Simulation summary

## Ti₃Ag intermetallic (space group No. 194)
DFT-HSE06 results
E_f: 0.20 eV atom⁻¹

## tungsten nitride (W₃N₂) (space group No. 167)
DFT-HSE06 results
E_f: 0.04 eV atom⁻¹

## scandium indium aluminum nitride (Sc₂InAlN₄) (space group No. 12)
DFT-PBEsol results
E_f: -1.25 eV atom⁻¹

## LuAu₂In₂ intermetallic (space group No. 139)
PET-OMat-S (machine-learned potential) results
E_f: -0.43 eV atom⁻¹

## MoCr₅ intermetallic (space group No. 12)
DFT (LDA) results
remark: doubtful: it includes the strain energy of another functional's geometry
E_f: 0.07 eV atom⁻¹

## La2Cu4Zn3Hg (space group C222)
PET-OMat-S (machine-learned potential) results
E_f: -0.23 eV atom⁻¹

## yttrium tin selenide (Y₂SnSe₄) (space group No. 12)
MACE-MPA-0 (machine-learned potential) results
E_f: -1.46 eV atom⁻¹

## mercury silver aluminum sulfide (Hg₂AgAlS₄) (space group No. 121)
PET-OMAD-S (machine-learned potential) results
E_f: -0.47 eV atom⁻¹

## Pd₃Rh intermetallic (space group No. 221)
RPA@r2SCAN results
E_f: 0.06 eV atom⁻¹

## W₂V₄C₅Si (space group No. 156)
r2SCAN+SOC results
E_f: -0.20 eV atom⁻¹

## La₂GeTiO₆ (space group No. 148)
DFT-PBEsol results
E_f: -2.91 eV atom⁻¹

## thallium gallium aluminum nitride (TlGa₃Al₂N₆) (space group No. 156)
SevenNet-0 (machine-learned potential) results
E_f: -0.51 eV atom⁻¹

## Ag2CdSiSTe3 (space group Cm)
rev-vdW-DF2 results
E_f: -0.19 eV atom⁻¹

## MnNiCu₂ intermetallic (space group No. 119)
LAK results
remark: doubtful: it includes the strain energy of another functional's geometry
E_f: -0.05 eV atom⁻¹

## NaAlSiO₄ (space group No. 82)
DFT-r2SCAN results
E_f: -3.02 eV atom⁻¹
lab value: NaAlSiO4 (carnegieite): formation enthalpy -3.1157 eV/atom (298 K)

## barium gold silicide (BaAuSi₃) (space group No. 107)
DFT-r2SCAN results
E_f: -0.38 eV atom⁻¹

## SrNa₂SiS₃Se (space group No. 8)
rev-vdW-DF2 results
remark: doubtful: it includes the strain energy of another functional's geometry
E_f: -1.35 eV atom⁻¹

## CdZn₃Se₃Te (space group No. 160)
DFT-r2SCAN results
E_f: -0.73 eV atom⁻¹

## Nb₄Mo₃Ni intermetallic (space group No. 47)
DFT-HSE06 results
E_f: -0.09 eV atom⁻¹

## Zr₂Nb₂CN (space group No. 156)
BEEF-vdW results
E_f: -0.76 eV atom⁻¹

## HfW intermetallic (space group No. 227)
DFT-PBEsol results
E_f: 0.13 eV atom⁻¹

## sodium indium gallium sulfide (Na₂InGaS₄) (space group No. 82)
DFT-HSE06 results
E_f: -1.04 eV atom⁻¹

## MnPt₅ intermetallic (space group No. 65)
DFT-PBEsol results
E_f: -0.21 eV atom⁻¹

## AgBiSF₂ (space group No. 63)
DFT-PBEsol results
E_f: -1.33 eV atom⁻¹